First-principles data

Within PBEsol, the (001) surface of monoclinic Zr2Nb2C3 (zirconium niobium carbide) in C2/m, No. 12 (5.3 Å thick film) is found to have an electronic DOS in a window of about ±0.2 eV centered on the Fermi energy of 0.787 states/eV per atom.
Within HSE06, the (100) surface of BaPdInSn2 in I4mm (4.8 Å film) (remark: doubtful) is found to have an electronic DOS in a window of about ±0.2 eV centered on the Fermi energy of 0.342 states/eV per atom.
The (100) surface of BaCu2Sb2 in P4/nmm (4.6 Å film) was studied in PBEsol, where its electronic DOS in a window of about ±0.2 eV centered on the Fermi energy equals 0.423 states/eV per atom.
Within BEEF-vdW, hexagonal V2ZnN (vanadium zinc nitride) in P63/mmc, No. 194 is found to have an electronic DOS in a window of about ±0.2 eV centered on the Fermi energy of 0.704 states/eV per atom.
BaZn2AlGe in I4mm was studied in PBEsol, where its electronic DOS in a window of about ±0.2 eV centered on the Fermi energy equals 0.323 states/eV per atom, its polycrystalline shear modulus in the Voigt-Reuss-Hill approximation equals 37.01 GPa, its VRH Young's modulus equals 91.63 GPa, its C11 equals 98.68 GPa, its C12 equals 27.38 GPa and its C13 equals 45.02 GPa.
trigonal intermetallic Pt3Pd2Zn4(11-20) in P-3m1, No. 164 (4.3 Å thick film) was studied in OFR2, where its electronic DOS in a window of about ±0.2 eV centered on the Fermi energy equals 0.415 states/eV per atom.
Within r2SCAN, trigonal intermetallic La2Pd6Al in P-3m1, No. 164 is found to have an electronic DOS in a window of about ±0.2 eV centered on the Fermi energy of 0.279 states/eV per atom.
The (110) surface of Sc2RuIn in P4/mmm (6.9 Å film) was studied in AM05, where its electronic DOS in a window of about ±0.2 eV centered on the Fermi energy equals 0.916 states/eV per atom.
Within r²SCAN+SOC, the (11-20) surface of rhombohedral Mo2C (molybdenum carbide) in R-3m, No. 166 (8.9 Å thick film) is found to have an electronic DOS in a window of about ±0.2 eV centered on the Fermi energy of 0.753 states/eV per atom.
Within BLYP, monoclinic ordered PdGe0.5Si0.5(100) in P21, No. 4 (14.8 Å thick film) is found to have an electronic DOS in a window of about ±0.2 eV centered on the Fermi energy of 0.339 states/eV per atom.
A sheet of Ag2BrCl3 in Pm (2 layers) was studied in r²SCAN+D3(BJ), where its electronic DOS in a window of about ±0.2 eV centered on the Fermi energy equals 0.749 states/eV per atom.
rhombohedral intermetallic Y3Sc2(11-20) in R-3m, No. 166 (5.1 Å thick film) was studied in WC, where its electronic DOS in a window of about ±0.2 eV centered on the Fermi energy equals 2.423 states/eV per atom.
Within SOGGA, cubic intermetallic MgAg2Cu in Fm-3m, No. 225 is found to have an electronic DOS in a window of about ±0.2 eV centered on the Fermi energy of 0.301 states/eV per atom and an avg. Fermi velocity vF of 12.12 10⁵ m/s.
Within PBEsol, the (11-20) surface of rhombohedral Y4N3 (yttrium nitride) in R-3m, No. 166 (5.2 Å thick film) is found to have an electronic DOS in a window of about ±0.2 eV centered on the Fermi energy of 0.732 states/eV per atom.
Within LDA, tetragonal intermetallic CoPtCu2(110) in P4mm, No. 99 (7.5 Å thick film) is found to have an electronic DOS in a window of about ±0.2 eV centered on the Fermi energy of 1.038 states/eV per atom, a spin polarization P close to the Fermi level of -59.53 % and a largest single-site spin moment (m_max) of 1.784 μB.
Within PBEsol, the (110) surface of Ce2Si7 in Cmmm (22.8 Å film) (remark: doubtful: the average over energy may be far from the value at the Fermi level itself, and can even change the other way) is found to have an electronic DOS in a window of about ±0.2 eV centered on the Fermi energy of 0.893 states/eV per atom.